Simulation summary

[r²SCAN] ordered AlP₀.₅As₀.₅ in R3̄m, #166: density of states within about 0.2 eV of the Fermi level = 0.277 states/eV per atom
[HSE06] As2 Be1 K2 Rb2 in R3̄m, #166, (112̄0) surface plane, 11.4 Å thin film: surface energy = 0.28 J/m2
[HSE06] As1 Cu1 In2 Te2 in I4̄m2, #119, (100) surface plane, 8.7 Å thin film: ionization energy = 4.80 eV
[r²SCAN] Ag2 Ir1 Y3 in P3̄m1, #164: density of states within about 0.2 eV of the Fermi level = 0.657 states/eV per atom
[BEEF-vdW] Mg2 Pd3 Sn3 in P6₃/mcm, #193: density of states within about 0.4 eV of the Fermi level = 0.348 states/eV per atom
[HSE06] CsSc3Cu2Te6 in C2/m, neutral Cu vacancy, 36-atom cell: calculated widest gap near the Fermi level = 0.810 eV, calculated gap between filled and empty levels = 0.000 eV
[MACE-MPA-0 (machine-learned potential)] Cr1 Ir4 in I4/m, #87, (001) surface plane, 5.7 Å thin film: surface energy = 2.71 J/m2
[mBEEF] Mn1 Pd6 Pt1 Rh1 in Cm, #8 (remark: not the ground state): calculated band gap = 0.00 eV
[HSE06] η-carbide-type Ti₄Ni₂O, S_O, 1/4 substitution: density of states within about 0.4 eV of the Fermi level = 0.416 states/eV per atom, spin polarisation near the Fermi level = 21.96 %, net spin moment of the cell = 14.04 μB, largest spin moment on one atom = 0.637 μB
[PBEsol] Cs2 O4 Os1 in I4̄2m, #121: elastic constant C44 = 1.82 GPa, highest zone-centre vibration of the computed cell = 876.5 cm⁻¹, Poisson's ratio (Hill average) = 0.410, longitudinal speed of sound in a polycrystal = 2.058 km/s, transverse speed of sound in a polycrystal = 0.804 km/s, elastic Debye temperature = 89.53 K
[PBEsol] VPt8 in I4/mmm, Ge substituting for Pt (next to 10 Pt and 2 V), 1 in 24: lattice constant a = 8.267 Å, lattice constant c = 3.880 Å, mean distance from the doped site to its 12 nearest neighbours = 2.732 Å, change in volume per atom = 0.093 %
[PBEsol] Cu6 Ga1 Zn1 in P6̄m2, #187: density of states within about 0.4 eV of the Fermi level = 0.292 states/eV per atom
[HSE06] Al1 Hf2 Ni2 Sb1 in Fdd2, #43, Sc_Hf, 1/8 substitution: calculated gap between filled and empty levels = 0.000 eV
[r2SCAN+SOC] Ge2 Pd1 Sr2 in C2/m, #12, (010) surface plane, 8.8 Å thin film (remark: doubtful: it includes the strain energy of another functional's geometry): surface energy = 0.85 J/m2
[TASK] Cr1 I6 Li1 Rb2 in P3̄m1, #164, (101̄0) surface plane, 13.6 Å thin film: largest spin moment on one atom = 3.528 μB
[r2SCAN+D3(BJ)-ATM] LaAsS in Pnma, (010) surface, 5.9 Å film: surface energy = 1.46 J/m2